Simulation summary

Compound, Symmetry, System, Theory, Average DOS within approximately ±0.2 eV of the Fermi level [states/eV per atom]
tetragonal intermetallic MoPd7, No. 139, "(100) facet, 9.7 Å thin film", r2SCAN, 0.936